First-principles data

crystal	space group	method	position of the lowest empty 4f level by r2SCAN+U [eV]	position of the highest filled 4f level by r2SCAN+U [eV]
europium(II) sulfate	P4/n, no. 85	r2SCAN+U, with Eu²⁺ and U = 5 eV	13.0	1.9
EuMg(SO4)2	P-3, no. 147	r2SCAN+U, with Eu²⁺ and U = 5 eV	13.3	2.3
Eu2H3Cl	P-3m1	r2SCAN+U, with Eu²⁺ and U = 5 eV	8.4	-2.0
SrEuZr2O6	Imm2, no. 44	r2SCAN+U, with Eu²⁺ and U = 5 eV	13.1	2.1
europium carbodiimide	Pnnm, no. 58	r2SCAN+U, with Eu²⁺ and U = 5 eV	12.0	1.6
CaEu2H6	P-6, no. 174	r2SCAN+U, with Eu²⁺ and U = 5 eV	11.3	1.2
EuB2O3F2	P31m, no. 157	r2SCAN+U, with Eu²⁺ and U = 5 eV	13.9	2.9
EuAl2H8	C2/m	r2SCAN+U, with Eu²⁺ and U = 5 eV	11.6	1.2